Calculated properties

[r2SCAN molecular dynamics] OH-bearing amorphous Al2O3, rearranged, recoil ejection of OH from the surface, recoil: 7.591 eV to whole OH, direction: outward normal, surface attachment: 1 O-Al bond, depth of group's O below highest atom: 0.41 Å, cell: 1.11 nm², temperature: 0 K, one trajectory (remark: a learned potential made the glass): largest displacement in the slab (as the OH comes clear) = 0.83 Å
[r2SCAN molecular dynamics] initially bare amorphous InGaZnO4, then modified (O replaced by 2 F: 0.9 per nm²), recoil ejection of InF from the surface, kick along the outward normal to the group InF as a whole with ligands that it shared with its neighbours, which has 3 In-O and 1 F-Ga bonds to the surface and whose In lies 1.10 Å below the highest atom, 1.16 nm² cell at 0 K, one trajectory after a recoil of 13.1 eV (remark: a learned potential made the glass): largest displacement in the slab (as the InF comes clear) = 0.76 Å
[r2SCAN molecular dynamics] α-cristobalite SiO2(101) with 4.9 single silanols per nm² after addition of 1.2 HCl per nm², recoil ejection of H2O from the surface, recoil: 7.274 eV to whole H2O, direction: outward normal, surface attachment: 1 O-Si bond, depth of group's O below highest atom: 1.40 Å, cell: 1.63 nm², temperature: 0 K, one trajectory (remark: may be off, as the trajectory didn't conserve energy well): largest displacement in the slab (as the H2O comes clear) = 1.02 Å